Computed values

* PbVO3 [P4mm], +2.25% biaxial strain in the (001) plane, other dimensions held: PBE maximum atom-resolved spin moment 0.949 Bohr magnetons
* mackinawite (FeS): rVV10 density 4.454 g cm⁻³, average nearest-neighbor distance ⟨dNN⟩ 2.183 Å, length of lattice vector a 3.613 Å, lattice constant c 5.021 Å, mean bond length between the S site and its 4 nearest neighbours 2.183 Å [measured: density 4.3 g/cm³ (mackinawite, natural mineral, minor Ni, calculated from X-ray cell), a = 3.675, c = 5.03 Å (mackinawite)]